Calculated properties

r2SCAN + T-matrix and Boltzmann transport gives Au(C) in 4H-SiC (4H polytype, C(h) site, q = +1, no phonon-carrier scattering, directionally averaged) (remark: this method missed its lab check on dopants that give free carriers; the defect's scattering is probably a little low; rough, as it's largely extrapolated to long waves) a phonon thermal conductivity at 300 K and a defect density of 1 × 10²¹ cm⁻³ of 16.6 W/(m·K). PBEsol (partly with r2SCAN force constants) + T-matrix and Boltzmann transport predicts that B on Ga's site in α-Ga2O3 (space group R-3c) (neutral, B relaxed off the site, averaged over directions) (remark: the same calculation in r2SCAN missed its lab check; the change in the bonds probably reaches beyond the atoms calculated) has a lattice thermal conductivity at 300 K for a defect concentration of 1 × 10¹⁷ cm⁻³ of 15.2 W/(m·K), a lattice component of the thermal conductivity at 300 K with 1 × 10¹⁸ defects per cm³ of 15.2 W/(m·K), a lattice heat conductivity for 1 × 10¹⁹ defects per cubic centimeter at 300 K of 14.9 W/(m·K), a lattice thermal conductivity κL (300 K, 1e20 defects/cm³) of 12.9 W/(m·K) and a phonon thermal conductivity at 300 K and a defect density of 1 × 10²¹ cm⁻³ of 7.66 W/(m·K). HSE06 (partly with r2SCAN force constants) + T-matrix and Boltzmann transport gives Er(Si) in β-Si3N4 (-1 charge state, 1 × 10²⁰ defects per cm³, excluding scattering by free carriers, isotropic average) (remark: the same calculation in r2SCAN missed its lab check on dopants that give free carriers; the defect's scattering is probably a little low; this method makes the pure crystal's conductivity far too high) a phonon thermal conductivity at 300 K with defect-induced force-constant changes but no mass difference of 72.4 W/(m·K). HSE06 (partly with r2SCAN force constants) + T-matrix and Boltzmann transport gives interstitial H in C (space group Fd-3m) (neutral, 1 unpaired electron) (remark: the same calculation in r2SCAN missed its lab check; leaves out scattering by the defect's spin or reorientation; from a small supercell, whose images affect the defect strongly) a lattice thermal conductivity at 300 K for a defect concentration of 1 × 10¹⁷ cm⁻³ of 2610 W/(m·K), a lattice component of the thermal conductivity at 300 K with 1 × 10¹⁸ defects per cm³ of 2560 W/(m·K), a lattice heat conductivity for 1 × 10¹⁹ defects per cubic centimeter at 300 K of 2230 W/(m·K), a lattice thermal conductivity κL (300 K, 1e20 defects/cm³) of 1350 W/(m·K) and a phonon thermal conductivity at 300 K and a defect density of 1 × 10²¹ cm⁻³ of 618 W/(m·K). PBEsol (partly with r2SCAN force constants) + T-matrix and Boltzmann transport predicts that B(i) in GaN (+3 charge state, excluding phonon scattering by free carriers, isotropic average) (remark: the same calculation in r2SCAN missed its lab check on dopants that give free carriers; the defect's scattering is probably a little low; from a small supercell, whose images affect the defect strongly; rough, as an atom is too loosely held to be harmonic; the force constants are rough) has a lattice thermal conductivity at 300 K for a defect concentration of 1 × 10¹⁷ cm⁻³ of 221 W/(m·K), a lattice component of the thermal conductivity at 300 K with 1 × 10¹⁸ defects per cm³ of 200 W/(m·K), a lattice heat conductivity for 1 × 10¹⁹ defects per cubic centimeter at 300 K of 132 W/(m·K) and a lattice thermal conductivity κL (300 K, 1e20 defects/cm³) of 45.3 W/(m·K). PBEsol (partly with r2SCAN force constants) + T-matrix and Boltzmann transport predicts that C(Al) in AlN (+1 charge state, 1 × 10²⁰ defects per cm³, excluding scattering by free carriers, isotropic average) (remark: the same calculation in r2SCAN missed its lab check on dopants that give free carriers) has a κL (300 K, defect mass perturbation only) of 272 W/(m·K). PBEsol (partly with r2SCAN force constants) + T-matrix and Boltzmann transport gives Hf on Al's site in α-Al2O3 (space group R-3c) (charge +1, no free-carrier scattering, 1e20 defects/cm³, averaged over directions) (remark: the same calculation in r2SCAN missed its lab check on dopants that give free carriers; the defect's scattering is probably a little low; may not be converged in the phonon mesh) a phonon thermal conductivity at 300 K with defect-induced force-constant changes but no mass difference of 31.4 W/(m·K). PBEsol (partly with r2SCAN force constants) + T-matrix and Boltzmann transport predicts that Fe(i) in bixbyite In2O3 (q = +2, 4 unpaired spins, without phonon-carrier scattering) (remark: the same calculation in r2SCAN missed its lab check on dopants that give free carriers; the defect's scattering is probably a little low; leaves out scattering by the defect's spin or reorientation; may not be converged in the phonon mesh; rough, as an atom is too loosely held to be harmonic) has a lattice thermal conductivity at 300 K for a defect concentration of 1 × 10¹⁷ cm⁻³ of 12.8 W/(m·K), a lattice component of the thermal conductivity at 300 K with 1 × 10¹⁸ defects per cm³ of 12.6 W/(m·K), a lattice heat conductivity for 1 × 10¹⁹ defects per cubic centimeter at 300 K of 11.4 W/(m·K) and a lattice thermal conductivity κL (300 K, 1e20 defects/cm³) of 7.48 W/(m·K). PBEsol (partly with r2SCAN force constants) + T-matrix and Boltzmann transport predicts that Fe(In) in GaInZnO4 (space group R3m, no. 160) (ordered supercell, charge state 0, 5 unpaired spins, 1E+20 defects/cc, isotropic average) (remark: the same calculation in r2SCAN missed its lab check; leaves out scattering by the defect's spin or reorientation; the real, disordered material conducts heat much less well) has a κL (300 K, defect mass perturbation only) of 22.3 W/(m·K) and a phonon thermal conductivity at 300 K with defect-induced force-constant changes but no mass difference of 22.1 W/(m·K). r2SCAN + T-matrix and Boltzmann transport gives O(Si) in Si (off-site O (O_i-vacancy-like), q = -1, spin moment 1 μB per defect, n_def = 1×10²⁰ cm⁻³, carrier scattering not included) (remark: this method missed its lab check on dopants that give free carriers; leaves out scattering by the defect's spin or reorientation) a κL (300 K, defect mass perturbation only) of 153 W/(m·K) and a phonon thermal conductivity at 300 K with defect-induced force-constant changes but no mass difference of 62.9 W/(m·K). r2SCAN + T-matrix and Boltzmann transport gives Li(Ga) in GaAs (charge state -2, free-carrier scattering neglected) (remark: this method missed its lab check on dopants that give free carriers; the defect's scattering is probably a little low; the change in the bonds probably reaches beyond the atoms calculated) a lattice thermal conductivity at 300 K for a defect concentration of 1 × 10¹⁷ cm⁻³ of 42.5 W/(m·K), a lattice component of the thermal conductivity at 300 K with 1 × 10¹⁸ defects per cm³ of 42.1 W/(m·K), a lattice heat conductivity for 1 × 10¹⁹ defects per cubic centimeter at 300 K of 38.6 W/(m·K), a lattice thermal conductivity κL (300 K, 1e20 defects/cm³) of 24.1 W/(m·K) and a phonon thermal conductivity at 300 K and a defect density of 1 × 10²¹ cm⁻³ of 9.30 W/(m·K). PBEsol (partly with r2SCAN force constants) + T-matrix and Boltzmann transport gives Ti(Al) in AlAs (q = +1, n_def = 1 × 10²⁰ cm⁻³, no scattering by free carriers) (remark: the same calculation in r2SCAN missed its lab check on dopants that give free carriers; the defect's scattering is probably a little low) a phonon thermal conductivity at 300 K with defect-induced force-constant changes but no mass difference of 35.4 W/(m·K). PBEsol (partly with r2SCAN force constants) + T-matrix and Boltzmann transport gives P on As's site in zinc-blende InAs (space group F-43m) (neutral) (remark: the same calculation in r2SCAN missed its lab check; the host's gap nearly or wholly closes in this functional) a lattice thermal conductivity at 300 K for a defect concentration of 1 × 10¹⁷ cm⁻³ of 20.8 W/(m·K), a lattice component of the thermal conductivity at 300 K with 1 × 10¹⁸ defects per cm³ of 20.8 W/(m·K), a lattice heat conductivity for 1 × 10¹⁹ defects per cubic centimeter at 300 K of 20.5 W/(m·K), a lattice thermal conductivity κL (300 K, 1e20 defects/cm³) of 18.8 W/(m·K) and a phonon thermal conductivity at 300 K and a defect density of 1 × 10²¹ cm⁻³ of 12.8 W/(m·K). HSE06 (partly with r2SCAN force constants) + T-matrix and Boltzmann transport predicts that Zr on Ge's site in diamond-cubic Ge (space group Fd-3m) (neutral, Zr relaxed off the site, 1e20 defects/cm³) (remark: the same calculation in r2SCAN missed its lab check; from a small supercell, whose images affect the defect strongly) has a LTC at 300 K with a 20 nm boundary MFP of 5.92 W/(m·K), a LTC at 300 K with a 100 nm boundary MFP of 10.2 W/(m·K) and a LTC at 300 K with a 1000 nm boundary MFP of 16.0 W/(m·K). r2SCAN + T-matrix and Boltzmann transport gives Ti on Hf's site in monoclinic HfO2 (space group P21/c) (neutral, 1e20 defects/cm³, axes a < b < c) (remark: this method missed its lab check; the host's anharmonic force constants fit less well than usual) a κL along a at 300 K of 12.3 W/(m·K), a phonon thermal conductivity in the b direction at 300 K of 13.6 W/(m·K) and a lattice contribution to the thermal conductivity normal to both the a and b axes at 300 K of 10.5 W/(m·K). HSE06 (partly with r2SCAN force constants) + T-matrix and Boltzmann transport gives K(Mg) in MgO (q = -1, n_def = 1 × 10²⁰ cm⁻³, no scattering by free carriers) (remark: the same calculation in r2SCAN missed its lab check on dopants that give free carriers) a κL (300 K, defect mass perturbation only) of 51.6 W/(m·K).